Q: What does PBEsol on HSE06 geometries give for Ca on Al's site next to F on O's site in alpha-Al2O3 (R-3c) (charge +1, spin 1/2, about C1 symmetry, nucleus: Al with 6 O at 1.83 to 1.98 Å, 3.28 Å from the atom with the most spin)?
A: The ²⁷Al CQ is 3.49 MHz and the Voronoi atomic spin population ρ is -0.001 electrons.

Q: What does HSE give for B on Al's site next to O on N's site in wurtzite AlN (P63mc) (charge 0, spin 1/2, about Cs symmetry, nucleus: Al with 4 N at 1.89 to 1.92 Å, 3.11 Å from the atom with the most spin, mean of 2 alike)?
A: The ²⁷Al CQ is 1.86 MHz, the asymmetry of the EFG tensor is 0.47, the Voronoi atomic spin population ρ is 0.013 electrons, the s-orbital spin population in the atom's PAW sphere is 0.003 electrons, the local p-channel spin population (PAW-sphere projection) is 0.003 electrons and the atomic d spin population ρd (PAW sphere) is 0.002 electrons.